Computed values

Crystal, Symmetry, Case, Theory, Remark, Result
NaLa10Ru6Rh4Si8O, Amm2, -, r²SCAN, -, density 6.65 g/cm³; energy above competing phases 45 meV/atom; cohesive energy 5.65 eV/atom; states at Fermi level 0.49 per eV per atom
Sc4TiTaC5, Cm, -, r²SCAN, -, density 5.36 g/cm³; energy above competing phases 3 meV/atom; cohesive energy 6.84 eV/atom; states at Fermi level 0.12 per eV per atom
Co21Cu6Al25Ge2, Pmmm, -, r²SCAN, the magnetic order is undecided, largest atomic moment 0.80 μB; magnetisation 0.23 T; size of the spin polarisation at Fermi level 21 %; lead of parallel spins over the best other order 4 meV per magnetic atom
NaLa4Rh6Ga6, Im-3m, (211) surface, r²SCAN, -, surface energy 1.18 J/m²
Sc6GeS5, C2/m, -, r²SCAN, -, magnetic moment 0.00 μB per atom
LiPt2Zn, Fm-3m, -, r²SCAN, -, magnetic moment 0.00 μB per atom
Ba4Mn4MoO3(PO4)(P2O7)3, P1, -, "r2SCAN+U, without spin-orbit coupling, averaged at 300 K, over all directions", or more, mean hole mass 50.00 mₑ
Dy2ScSi2, P4/mbm, interstitial N atom, r²SCAN, 4f moments left out, binding energy of one added N atom 3.79 eV; volume that one added N atom takes up 1.0 Å³; change of the cell's net moment with one N atom added -0.47 μB
TbIrSi, Pnma, (101) surface, r²SCAN, -, surface energy 1.27 J/m²
half-Heusler ZrNiSn, -, pair: Sn Zr, "PET-OMATPES scaled to r2SCAN, in a cluster expansion on structures that the potential relaxed and DFT didn't", -, "share of antisites at 1000 K by a learned potential's cluster expansion, scaled to DFT 0.0 %; ordering energy by a learned potential's cluster expansion, scaled to DFT 480 meV per atom"
La5Cu3Ga2Si3BrF, R3m, -, r2SCAN+rVV10, -, bulk modulus 74 GPa
Y15Ga3TeS11, P1, -, r²SCAN, -, energy above competing phases 28 meV/atom; cohesive energy 5.43 eV/atom
KMnS2, Pnma, -, r²SCAN, -, formation energy -1.20 eV per atom
marcasite-type CoTe2, -, (101) face, r²SCAN, -, work function 4.70 eV
Zn4B6O12Se, I-43m, -, r²SCAN, -, density 4.39 g/cm³; energy above competing phases -20 meV/atom; cohesive energy 5.71 eV/atom
Hg11Te12, Pmm2, -, r2SCAN+rVV10, -, volume 34.5 Å³ per atom